| crystal | symmetry | case | method | remark | result |
|---|---|---|---|---|---|
| bare amorphous InGaZnO$_{4}$ | - | band of the antisymmetric C-H stretch of CH3 bonded to two Zn (the lower in wavenumber of 2 such; one mode per cell) at the reacting site after the step AlMe2* → AlMe* + Me* (earlier: AlMe3 monomer dissociates at its bond to Me), cell area 1.2 nm² | PBEsol | not checked against measurements; one small patch, and a learned potential made the glass; the product may have lower forms | IR intensity per cell with the field normal to the surface 0.2 km/mol |
| CH$_{3}$OH adsorbed on Ir(211) precovered with 1.6 hfac per nm² | - | 1.82 nm² cell, hfac: hexafluoroacetylacetonate | rev-vdW-DF2 | this method missed its lab check on clean surfaces; the clean surface's cell may differ in width | ΔΔE_ads vs. clean surface (positive = weaker binding) -0.62 eV |
| clean (100) surface of silicon with buckled dimers in a p(2×2) arrangement | - | one impact of a neutral 50 eV Ar atom, θ$_{i}$ = 0°, b = 1.31 Å from Si at −0.7 Å and 0.90 Å from Si at −1.4 Å relative to the top, T$_{slab}$ = 0 K | r2SCAN+rVV10 on r2SCAN geometries | not checked against measurements; the slab is thin for this impact; not converged with the k-mesh; one trajectory, not a mean | ΔE from the pre-impact slab and free projectile to the relaxed slab and everything that left it, at rest 7.89 eV |
| amorphous In-Zn oxide (In:Zn = 1:2) | - | Zn atom (bonded to 4 O; to 5 O without the defect; 3.75 Å from the defect) at an O vacancy holding one H (charge -1; as H on metal; the missing O was bonded to 2 In and 2 Zn; nearest metals Zn at 1.9 Å, In at 2.1 Å, In at 2.3 Å, Zn at 2.7 Å and Zn at 3.2 Å) | r2SCAN | not checked against measurements; a learned potential made the glass; it may ionize in a larger cell; metals trap two of the electrons, and in HSE06 such forms are almost never as stable as charge +1; without the cell's charged background, about 0.2 eV higher per unit of positive charge; with the core hole its sign may differ | Zn 1s binding energy shift in the initial-state approximation, relative to the Zn mean in the pristine film -0.07 eV; initial-state Zn 1s core-level binding energy shift relative to the same atom in the defect-free structure 0.17 eV |
| H-covered InN(000$\bar{1}$) surface | - | reaction H(g) + H* → H2(g) (abstraction by a radical) at a surface N atom, 0.75 ML H coverage, 1.30 nm² surface cell | HSE06-D3(BJ)//r2SCAN+rVV10 | r2SCAN+rVV10 missed its lab check on barriers; a lower path may exist | E$_{a}$ (relative to the adsorbed state) 0.36 eV; transition-state energy relative to the separated reactants 0.35 eV; reverse activation barrier measured from the adsorbed final state 0.18 eV; overall kinetic barrier for reaction and desorption (largest cumulative climb between any state and a later one) 0.36 eV |
| gaseous Y(EtCp) | - | name: (ethylcyclopentadienyl)yttrium | binary-encounter-Bethe (BEB) theory on G0W0 levels//ωB97X-D3(BJ) | not checked against measurements; a ground state's spin is unsure | total electron-impact ionization cross section Q$_{ion}$(50 eV) 24.1 Å²; total electron-impact ionization cross section Q$_{ion}$(70 eV) 24.4 Å²; total electron-impact ionization cross section Q$_{ion}$(100 eV) 23.0 Å²; total electron-impact ionization cross section Q$_{ion}$(200 eV) 17.5 Å²; total electron-impact ionization cross section Q$_{ion}$(500 eV) 10.0 Å²; total electron-impact ionization cross section Q$_{ion}$(1000 eV) 6.03 Å² |
| m-HfO$_{2}$ | - | $\mathrm{Sc_{Hf}}$–$\mathrm{V_{O}}$ pair, at the O site with 4 Hf neighbors (average distance 2.20 Å), spin moment 0 μB in the -1 charge state and 1 μB in the -2 charge state | DD-r2SCAN | the pair isn't bound at some charges; from an extrapolated curve; such barriers missed their lab check, and real ones can be far lower | classical thermal barrier for electron capture from the 1D configuration-coordinate model, starting charge state -1 0.02 eV; E$_{b}$ (Marcus), electron capture, q = -1 0.02 eV |
| reaction ZrCp2Cl2* → ZrCp2Cl* + Cl* on Al-terminated D023-ZrAl3(110) | - | - | optB88-vdW//rev-vdW-DF2 | this method puts whole depositions too far uphill | surface reaction energy ΔE, each adsorbate in its own cell -0.50 eV |
| MgO | - | $\mathrm{N_{O}}$–$\mathrm{N_{O}}$ pair, ground-state configuration in each charge state | DD-r2SCAN | not checked against measurements | defect relaxation volume in charge state +3 at E$_{F}$ = E$_{VBM}$ 21.4 Å³; relaxation volume in charge state +3 with the Fermi level at the conduction band minimum 52.5 Å³ |
| ZnO | - | $\mathrm{Sn_{Zn}}$–$\mathrm{H_{i}}$ pair, spin magnetic moments of 0 and 1 μB in charge states +3 and +2, respectively, metastable in charge state +3 | HISS | one charge is never the lowest (negative U); the pair isn't bound at some charges; one vibration describes it poorly; such barriers missed their lab check, and real ones can be far lower | classical barrier to hole trapping by the defect in charge state +2, from configuration-coordinate curves 0.00 eV |
| Si–N bond cleavage in the silicon nitride cluster model Si(NHSiH$_{3}$)$_{2}$(NH$_{2}$)-NH$_{2}$ by two HF molecules in aqueous solution | - | explicit solvation by 3 extra waters, 1 molar etchant in preassociated form, associative channel | PBE0-D3(BJ)/SMD//B3LYP-D4 | this method missed its lab check | ΔG$_{RC}$ relative to isolated reactants (T = 25 °C) -15.2 kJ/mol; relative Gibbs energy of TS1 (Si-F bond forming and H transfer, 25 °C, separated reactants taken as zero) 9.0 kJ/mol; ΔG for forming the first intermediate, an adduct, from the separate reactants at 25 °C -42.0 kJ/mol; free energy of the second transition state (2 hydrogen transfers) with respect to the isolated reactants at 25 °C -42.3 kJ/mol; G$_{rel}$ of intermediate 2 (adduct, 25 °C, reference: reactants at infinite separation) -71.2 kJ/mol; TS3 free energy vs. free reactants (Si-N bond rupture, 25 °C) -32.9 kJ/mol |
| slab of GaN(10$\bar{1}$0) with one NH$_{2}$ adsorbed at each top-layer Ga site and one H at each top-layer N site | - | etch step *Ga + *NH + HF(g) + H2O(g) → *Ga-F + *NH-H + H2O(g) (HF splitting its H-F bond over Ga and NH, with H2O as the proton's relay), 0.99 nm² surface cell | HSE06-D3(BJ)//r2SCAN+rVV10 | not checked against measurements; a lower path may exist | forward barrier from the adsorbed state 2.69 eV; transition-state energy relative to the separated reactants 1.24 eV; E(TS) − E(adsorbed products) 0.28 eV |
| interstitial B atom beneath the Mo(100) surface | - | 1.3 B nm⁻², minimum-energy subsurface site no deeper than 2.15 Å | BEEF-vdW on rescaled rev-vdW-DF2 geometries | the same calculation in rev-vdW-DF2 missed its lab check on pure metals; a host atom moved far off its site; metastable, as a structure with a displaced host atom lies lower | energy change on absorbing one boron atom from BH$_{3}$ gas, leaving 3/2 H$_{2}$ in the gas phase (negative if energy is released) -0.57 eV; energy relative to adsorbed B 1.54 eV |
| amorphous SiO2 of ordinary density, built by bond switching | - | one Cl2 molecule, at one cell's bottleneck, in a ring of 8 Si and 8 O atoms, centred 2.08 Å from the nearest atom of the undisturbed glass, closest contact Cl to O 2.68 Å, at the transition state | r2SCAN+rVV10 | the glass is a bond-switching model | net charge of the molecule from Bader analysis 0.02 e; intramolecular bond length 1.979 angstrom; maximum host-atom displacement 0.64 angstrom; glass deformation energy E$_{def}$ 0.97 eV |
| CoAl | #221 | Br bound to the Co vacancy, Br adjacent to 8 Al and 6 Co, including the cost of creating the Co vacancy, relative to gas-phase Br$_{2}$ and pure cobalt | r2SCAN | not checked against measurements; run without spin, though r2SCAN would give the crystal moments | solution energy without ZPE correction 6.16 eV; solution energy E$_{sol}$ including zero-point energy 6.18 eV |
| Ru2Al3 | I4/mmm | Rh migration by the vacancy mechanism, starting from Rh on Al's site and a vacancy of Al, whose lowest pair has Rh moved to Ru's site | PBEsol on r2SCAN geometries | the same calculation in r2SCAN missed its lab check; an upper bound | extrinsic diffusion activation energy (fixed vacancy concentration) 0.68 eV |
| one In adatom on free-standing monolayer 1H-MoS$_{2}$ with two S vacancies, one per face at the closest possible separation, under 4% biaxial tensile strain | - | - | RPBE on r2SCAN+rVV10 geometries | the same calculation in r2SCAN+rVV10 missed its lab check | E$_{bind}$ at the most favourable binding site, free-atom reference, positive when bound 2.00 eV; lowest-energy-site energy with respect to an adatom on the pristine monolayer -0.73 eV |
| stepped Rh(211) with one top-plane Rh atom replaced by H | - | H off-centre in the vacancy, vacancy formation energy included | rev-vdW-DF2 | - | Δz of H from the topmost clean-surface atoms (positive outward) 0.33 angstrom; displacement Δr of H from its nominal lattice site 1.73 angstrom; shortest H–Rh distance 1.76 angstrom; Bader charge of the hydrogen atom -0.14 e; maximum relaxation distance of any host atom 0.09 angstrom |
| CoSi$_{2}$(111)/bilayer graphene coincidence interface with Si-terminated CoSi$_{2}$, Al on a Si site | - | interfacial area of 1.10 nm² per solute, 3:7 surface-cell matching, rotated 10.9°, strains of 0.1% and 0.1% applied to the graphene | r2SCAN+rVV10 | not checked against measurements; an idealized interface, with no sites tried inside the graphene | segregation energy at the most stable site, relative to a substitutional site in bulk CoSi$_{2}$ (negative = favorable segregation) -0.04 eV |
| bare Al(111) surface | - | reaction SiH2Cl2 → SiH2Cl* + Cl* (dissociative adsorption), 1.10 nm² surface cell | r2SCAN+rVV10 | this method missed its lab check on barriers; a higher saddle may lie on the way; a lower path may exist | E$_{a}$ (relative to the adsorbed state) 1.08 eV; transition-state energy relative to the separated reactants 0.37 eV; backward reaction barrier 1.01 eV; ΔE‡_overall, largest rise from any state to a subsequent one 1.08 eV |
| HBr on C(111):H (diamond, one H per topmost C) | - | coverage 1.14 × 10¹⁴ cm⁻², molecular state | RPBE-D3//r2SCAN+rVV10 | not checked against measurements | E$_{ads}$ (negative for stable adsorption) -0.17 eV |
| H-terminated Ge(110) with one H per top-layer Ge atom | - | etch step (*Ge)(*GeH)2Ge• + HF(g) → (*Ge)(*GeH)2GeF + H(g) (the dangling bond taking F from HF), 1.36 nm² surface cell | HSE06-D3(BJ)//r2SCAN+rVV10 | not checked against measurements | E$_{rxn}$, isolated reactants to isolated products 1.14 eV |
| amorphous oxide with a metal composition of In:Ga:Zn = 1:3:6 | - | Ga atom (with a share of the trapped electrons; neighbours O at 1.89, 1.92 and 1.93 Å; nearest metal Zn at 2.37 Å; 3.08 Å from the defect) at an O vacancy holding one H (charge -1; as H on metal; the missing O was bonded to 2 Ga and 2 Zn; nearest metals Zn at 1.8 Å, Zn at 2.2 Å, Ga at 2.7 Å, Ga at 3.1 Å and Ga at 3.4 Å) | LAK on r2SCAN geometries | such values missed their lab check; a learned potential made the glass; it may ionize in a larger cell; metals trap two of the electrons, and in HSE06 such forms are almost never as stable as charge +1 | quadrupole interaction constant C_Q of the ⁷¹Ga nucleus -22.9 MHz; EFG tensor asymmetry 0.35 |
| the reaction HfF4(g) + 4 SiH4(g) → HfSi2(s) + 2 SiF2(g) + 8 H2(g) | - | - | RPBE//rev-vdW-DF2 | this method missed its lab check, putting depositions too far uphill | reaction energy (electronic) 3.09 eV; ΔG$_{rxn}$ (200 °C, each gas at 1 bar) 0.10 eV; ΔG$_{rxn}$ (300 °C, each gas at 1 bar) -0.46 eV; ΔG$_{rxn}$ (400 °C, each gas at 1 bar) -1.04 eV |
| one F atom on free-standing graphene with a divacancy rebuilt as three pentagons and three heptagons | - | - | HSE06-D3(BJ) on r2SCAN+rVV10 geometries | r2SCAN+rVV10 missed the one such barrier measured; bonds of the sheet break open; partly strain, at r2SCAN+rVV10's lattice constant | energy of the penetration transition state with respect to the isolated atom 1.38 eV; transition-state energy for passing through the sheet, relative to ½ F$_{2}$ 2.14 eV; relative energy of the penetration transition state, pristine-sheet adatom reference 2.62 eV |
| zinc-blende BP | #216 | $\mathrm{Ta_{B}}$, neutral defect with 2 unpaired electrons | PBEsol (partly with r2SCAN force constants) + T-matrix | not checked against measurements; leaves out scattering by the defect's spin or reorientation; from a small supercell, whose images affect the defect strongly | lowest resonance frequency in phonon scattering from the phase shifts, including broad resonances 2.2 THz |
| SiH(CH$_{2}$CH$_{3}$)(CH$_{3}$)$_{2}$ + Zn(C$_{2}$H$_{5}$)$_{2}$ → SiH(CH$_{2}$CH$_{3}$)$_{2}$(CH$_{3}$) + Zn(C$_{2}$H$_{5}$)(CH$_{3}$) ligand-exchange transition state in the gas phase | - | reaction path with spin multiplicity 1 | ωB97X-D3(BJ) | - | absolute value of the imaginary frequency 254 cm^-1; additional inter-reactant Si–Zn bond distance 2.43 angstrom; MBO of the extra Si–Zn bond between the two reactants 0.26; q$_{Hirshfeld}$ (first reactant fragment) -0.15 e |
| ZnF$_{2}$(110) surface | - | reaction Zn(en)* + 2 F* → Zn vacancy + ZnF2(en)(g) (en = ethylenediamine) at a top Zn atom (originally bonded to 5 F), 1.65 nm² surface cell | r2SCAN+rVV10 | not checked against measurements | energy required for desorption of the etch product 5.40 eV |
| otherwise clean AlAs(001)-c(4×4)β | - | reaction C(CH3)3* → H* + CH2C(CH3)2(g) (β-hydride elimination; the group's β H atom goes to a surface As atom that is two bonds from its site) at the two atoms of one dimer (As-C(CH3)3 and bare As), the dimer is the middle one of its block, 1.28 nm² cell | HSE06-D3(BJ)//r2SCAN+rVV10 | not checked against measurements; a higher saddle may lie on the way; the saddle covers only part of the step | activation energy 1.53 eV; reverse activation barrier measured from the adsorbed final state 0.56 eV |
| reaction W(CH$_{3}$)$_{6}$* → W(CH$_{2}$)(CH$_{3}$)$_{5}$* + H* on Si-terminated tetragonal WSi$_{2}$(112) precovered with 3.2 N(CH$_{3}$)$_{2}$ per nm² | - | surface cell area 1.24 nm² | RPBE//rev-vdW-DF2 | the clean surface's value is doubtful | E$_{TS}$(covered) − E$_{TS}$(clean), both relative to the gas phase 0.60 eV |
| a free-standing (001) film of 6 cation layers cut from polar orthorhombic (Pca21) Hf0.5Zr0.5O2 | - | polar axis c, Hf and Zr in alternate planes, with 2 H2O taken up on each face per 26 Å² cell, faces named by its polarization as cut | HSE06 on r2SCAN+rVV10 geometries | not checked against measurements; the film left that phase as it relaxed, and what it became depends on the search | slab energy in excess of the bulk crystal and free H$_{2}$O at 0 K, divided by the total area of both surfaces -0.160 J m⁻²; E$_{rel}$ w.r.t. monoclinic P21/c bulk and H$_{2}$O(g) at 0 K 23.2 meV per cation |
| fluorinated monoclinic ZrO2(-111), with 18.0 F per nm² | - | ligand transfer F* + SnCl4 → Cl* + SnFCl3, which hands Cl to a top Zr atom (originally bonded to 5 F and 3 O), 1.33 nm² cell | HSE06-D3(BJ)//r2SCAN+rVV10 | not checked against measurements; the starting site has a lower form; the surface is metastable, as it has a lower form | ΔE of the deepest bound state found vs. the separated reactants -0.84 eV |